{"compound": "indium gallium oxide (amorphous, 1 In per 1 Ga)", "system": "Ga atom (bonded to 5 O at 1.88 to 1.98 Å), non-defective cell, melt-quench realization 7", "method": "r2SCAN meta-GGA", "remark": "such values missed their lab check; a learned potential made the glass", "⁷¹Ga QCC (C_Q) [MHz]": 8.3, "asymmetry parameter of the nuclear quadrupole interaction": 0.83}
{"compound": "Ga2O3 in the amorphous phase", "system": "Ga atom (bonded to 4 O; to 5 O without the defect; 2.21 Å from the defect) at an O vacancy holding one H (charge +1; as H on metal; the missing O was bonded to 3 Ga; nearest metals Ga at 1.9 Å, Ga at 2.2 Å, Ga at 2.2 Å, Ga at 3.2 Å and Ga at 3.4 Å)", "method": "r2SCAN meta-GGA", "remark": "such values missed their lab check; a learned potential made the glass", "⁷¹Ga QCC (C_Q) [MHz]": -30.7, "asymmetry parameter of the nuclear quadrupole interaction": 0.58}
{"compound": "amorphous In-Ga-Zn oxide (In:Ga:Zn = 1:4:1)", "system": "Ga atom (with a share of the trapped electrons; neighbours O at 1.89, 1.95 and 1.95 Å; nearest metal Ga at 2.59 Å; 1.56 Å from the defect) at an O vacancy (charge 0; the missing O was bonded to 2 Ga and 1 Zn; nearest metals Ga at 1.5 Å, Ga at 1.6 Å, Zn at 2.2 Å, Zn at 3.6 Å and Zn at 3.6 Å)", "method": "HSE06 on r2SCAN geometries", "remark": "such values missed their lab check; a learned potential made the glass", "⁷¹Ga QCC (C_Q) [MHz]": -21.4, "asymmetry parameter of the nuclear quadrupole interaction": 0.41}
{"compound": "amorphous In-Ga-Zn oxide (In:Ga:Zn = 2:1:1)", "system": "Ga atom (bonded to 5 O; 3.97 Å from the defect) at an O vacancy with one H 3.4 Å away (charge -1; as H on metal; the missing O was bonded to 3 In and 1 Zn; the metals nearest to the vacant site are Ga at 1.6 Å, In at 1.7 Å, In at 2.4 Å, Zn at 3.0 Å and In at 3.6 Å)", "method": "LAK on r2SCAN geometries", "remark": "such values missed their lab check; a learned potential made the glass; metals trap two of the electrons, and in HSE06 such forms are almost never as stable as charge +1; the sign means little, as η is near 1", "⁷¹Ga QCC (C_Q) [MHz]": -9.5}
{"compound": "indium gallium oxide (amorphous, 1 In per 2 Ga)", "system": "Ga atom (bonded to 4 O; 3.63 Å from the defect) at an O vacancy (charge +2; the missing O was bonded to 2 Ga; nearest metals Ga at 2.2 Å, Ga at 2.7 Å, Ga at 2.9 Å, In at 3.4 Å and In at 3.5 Å)", "method": "HSE06 on r2SCAN geometries", "remark": "such values missed their lab check; a learned potential made the glass", "⁷¹Ga QCC (C_Q) [MHz]": 21.6}
{"compound": "non-crystalline In–Ga–Zn oxide with [In]:[Ga]:[Zn] = 2:3:1", "system": "Ga atom (bonded to 5 O at 1.82 to 2.10 Å), non-defective cell, melt-quench realization 3", "method": "HSE06 on r2SCAN geometries", "remark": "such values missed their lab check; a learned potential made the glass", "⁷¹Ga QCC (C_Q) [MHz]": 17.7}
{"compound": "gallium zinc oxide (amorphous, 2 Ga per 1 Zn)", "system": "Ga atom (bonded to 4 O at 1.81 to 1.88 Å), non-defective cell, melt-quench realization 4", "method": "r2SCAN meta-GGA", "remark": "such values missed their lab check; a learned potential made the glass", "⁷¹Ga QCC (C_Q) [MHz]": -17.5, "asymmetry parameter of the nuclear quadrupole interaction": 0.32}
{"compound": "non-crystalline In–Ga–Zn oxide with [In]:[Ga]:[Zn] = 1:3:6", "system": "Ga atom (bonded to 4 O at 1.82 to 1.87 Å) (the lower in coupling of 2 such), non-defective cell, melt-quench realization 8", "method": "r2SCAN meta-GGA", "remark": "such values missed their lab check; a learned potential made the glass", "⁷¹Ga QCC (C_Q) [MHz]": 10.3, "asymmetry parameter of the nuclear quadrupole interaction": 0.76}